Q: What does PET-OMat-S (machine-learned potential) give for YCo3NiSn in P2/m?
A: The formation energy is -0.19 eV per atom.

Task: estimate the r²SCAN result for TiFeCoIn in F-43m (remark: without LO-TO splitting).
Answer: highest zone-center phonon frequency 258 cm⁻¹

Q: What does r²SCAN give for YMn2Ga2C in P4/mmm?
A: The lowest optical phonon at the zone centre (negative if imaginary) is 142.4 cm⁻¹.

Q: What does PET-OMat-S (machine-learned potential) give for Rb2Mg2SbBi in P4mm (remark: without LO-TO splitting)?
A: The highest zone-center phonon frequency is 239 cm⁻¹.